Simulation summary

HSE gives Ca$_{2}$YSbO$_{6}$ (R$\bar{3}$, No. 148) a cell volume per atom of 13 Å³/atom.